DFT results

rhombohedral SnPS3 in R-3, sheet, 1 layer; r²SCAN+rVV10; average nearest-neighbour interatomic distance: 2.199 Å; thickness d from the bottommost to the topmost atom: 3.333 Å; a-axis lattice constant: 6.574 Å
hexagonal Ti-Co-Al compound TiCoAl(10-10) surface in P63/mmc, 7.2 Å film; DFT (r2SCAN); average nearest-neighbour interatomic distance: 2.303 Å; vertical distance between the film's topmost and bottommost nuclei: 5.927 Å; minimum distance between any two atoms: 2.111 Å
tetragonal ScPt2Si2 (scandium platinum silicide) in P4/nmm, (100)-oriented surface, 11.6 Å film; DFT (r2SCAN); average nearest-neighbour interatomic distance: 2.485 Å; vertical distance between the film's topmost and bottommost nuclei: 10.50 Å; minimum distance between any two atoms: 2.310 Å
ScInS2 in P63/mmc, (11-20) surface, 5.5 Å film; hybrid DFT (HSE06); average nearest-neighbour interatomic distance: 2.577 Å; vertical distance between the film's topmost and bottommost nuclei: 5.133 Å; minimum distance between any two atoms: 2.437 Å